With rev-vdW-DF2, we obtain for the band of the C-H stretch of CH3 bonded to N (the higher in wavenumber of 2 such; one mode per cell) at the reacting site after the step N-H* + Hf(NMe2)4 → N-Hf(NMe2)3* + HNMe2 on β-Si3N4(10-10) with NH2 and NH coverages of 4.5 and 4.5 nm⁻² (1.3 nm² supercell) (remark: not checked against measurements; the product may have lower forms) an IR intensity per cell with the field normal to the surface of 3.6 km/mol.
With rev-vdW-DF2, we obtain for the band of the symmetric C-H stretch of CH3 bonded to C (one mode per cell) at the reacting site after the step O-SiMe3* + ZnEt2 → O-ZnEt* + SiMe3Et (earlier: SiMe3(NMe2) binds at O-H and loses NMe2 as HNMe2) on hydroxylated α-cristobalite SiO2(101) (single silanols, 4.9 OH/nm²) (1.6 nm² supercell) (remark: not checked against measurements; the product may have lower forms) an IR intensity per cell with the field normal to the surface of 0.4 km/mol.
Calculations on the band of the Ge-Si stretch of SiH3 bonded to Ge (one mode per cell) at the reacting site after the step SiH4(g) → SiH3* + H* (at the two atoms of one dimer (bare Ge and bare Ge)) on (001) face of germanium (2×1 structure, rest of the surface covered with Cl) (2.6 nm² supercell) with GGA-PBEsol (remark: not checked against measurements; the product may have lower forms) yield an IR intensity per cell with the field normal to the surface of 0.1 km/mol.
With rev-vdW-DF2, we obtain for the band of the Ga-O stretch of O bonded to Ga and Si (one mode per cell) at the reacting site before the step O-H* + O-SiH2(NEt2)* → (O)2SiH2* + HNEt2 (earlier: SiH2(NEt2)2 binds at O-H and loses NEt2 as HNEt2) on amorphous InGaZnO4 surface with 6.9 OH groups per nm² (1.2 nm² supercell) (remark: not checked against measurements; one small patch, and a learned potential made the glass) an IR intensity per cell with the field normal to the surface of 9.3 km/mol.
Calculations on the band of the Ge-Cl stretch of Cl bonded to Ge (one mode per cell) at the reacting site after the step SiHCl3(g) → SiHCl2* + Cl* (at two bonded surface atoms (bare Ge and bare Ge)) on H/Si(110) (H-capped everywhere but the reacting site) (1.3 nm² supercell) with r2SCAN+rVV10 (remark: not checked against measurements; the product may have lower forms) yield an IR intensity per cell with the field normal to the surface of 4.1 km/mol.
With rev-vdW-DF2, we obtain for the band of the symmetric C-H stretch of CH3 bonded to N (one mode per cell) at the reacting site after the step NMe2* → NMe* + CH3* (earlier: NMe2 is adsorbed alone) on Ru(0001) with no preadsorbed species (1.0 nm² supercell) (remark: not checked against measurements; the product may have lower forms) an IR intensity per cell with the field normal to the surface of 13 km/mol.
Calculations on the band of the antisymmetric N-H stretch of NH2 bonded to two Hf (2 modes per cell) at the reacting site before the step N-H* + MoO2Cl2 → N-MoO2Cl* + HCl on aminated monoclinic HfO2(001), with 3.8 bridging NH2 and 3.8 bridging OH per nm² (1.1 nm² cell) with GGA-PBEsol (remark: not checked against measurements; rough, from few k-points) yield an in-plane IR intensity per cell (x + y) of 8.2 km/mol.
With GGA-PBEsol, we obtain for the band of the O-H stretch of hydrogen-bonded OH bonded to two Al (the higher in wavenumber of 2 such; one mode per cell) at the reacting site before the step O-SiMe3* + AlMe3 → O-AlMe2* + SiMe4 (earlier: SiMe3(NMe2) binds at O-H and loses NMe2 as HNMe2) on hydroxylated α-Al2O3(0001) (15.3 bridging OH/nm²) (1.4 nm² supercell) (remark: not checked against measurements) an IR intensity per cell with the field normal to the surface of 130 km/mol.
With rev-vdW-DF2, we obtain for the band of the antisymmetric C-H stretch of CH3 bonded to C (the higher in wavenumber of 2 such; one mode per cell) at the reacting site after the step EtSH → SEt* + H* (EtSH dissociates at a bond to H) on Cu(111) with no preadsorbed species (0.9 nm² supercell) (remark: not checked against measurements; the product may have lower forms) an IR intensity per cell with the field normal to the surface of 1.5 km/mol.
Calculations on the band of the Si-O stretch of O bonded to Hf and Si (mixed with the Si-O stretch of OH bonded to Si; one mode per cell) at the reacting site after the step O-H* + HfCl4 → O-HfCl3* + HCl on OH-functionalized 4H-SiC(0001) with one group per top-layer Si atom (1.0 nm² supercell) with rev-vdW-DF2 (remark: not checked against measurements; an idealized termination; the product may have lower forms) yield an IR intensity per cell with the field normal to the surface of 190 km/mol.
With rev-vdW-DF2, we obtain for the band of the antisymmetric N-C stretch of CH3 bonded to N (mixed with the rock of CH3 bonded to N; the higher in wavenumber of 2 such; 3 modes per cell) at the reacting site after the step Hf(NMe2)4 → Hf(NMe2)3* + NMe2* on bare Ir(111) (1.0 nm² cell) (remark: not checked against measurements; the product may have lower forms) an IR intensity per cell with the field normal to the surface of 5.8 km/mol.
With r2SCAN+rVV10, we obtain for the band of the symmetric Ti-Cl stretch of Cl bonded to Rh and Ti (one mode per cell) at the reacting site before the step TiCl3* → TiCl2* + Cl* (earlier: TiCl4 dissociates at its bond to Cl) on Rh(111) with no preadsorbed species (1.0 nm² supercell) (remark: not checked against measurements) an IR intensity per cell with the field normal to the surface of 15 km/mol.